First-principles data

compound, symmetry, case, theory, remark, result
hexagonal AuNbS2, No. 187, (10-11) surface, PBE, -, surface energy 0.89 J/m2
cubic Zr2TiTc, No. 225, -, "the learned potential PET-MAD, at its own relaxed structure and not DFT's", -, MLIP-relaxed volume 18.41 Å^3/atom; MLFF formation energy at the MLFF-optimized geometry -0.082 eV/atom; energy above the hull after geometry optimization with a machine-learning force field alone 192 meV per atom
Sb impurity in Ir at 800 °C and +0.9 GPa, -, -, LDA, positive pressure is hydrostatic tension, vacancy-impurity binding energy EB 0.524 eV; relaxation volume V_rel of the solute atom 4.91 Å^3; effective attempt frequency 2.29 THz; common logarithm of the diffusion constant of the solute in cm²/sec -18.96
monoclinic Bi5VO8(AsO4)2, No. 3, -, HSE06, -, calculated band gap 2.35 eV
trigonal Na3TaBr2F6, No. 147, -, r2SCAN+rVV10, -, heat of formation -2.87 eV/atom
orthorhombic InAlS3, No. 62, (100) surface, r2SCAN+rVV10, -, surface energy 0.11 J/m2
orthorhombic Zr3Pd7, No. 47, non-spin-polarized, r2SCAN, -, volumetric mass density 10.29 g/cm3; cohesive energy of the solid 5.33 eV/atom; D(EF) 0.472 per eV per atom
⅔ H + ⅓ Br on Si(111), -, -, PBEsol, -, grafting energy (ΔE_graft) -0.254 eV per site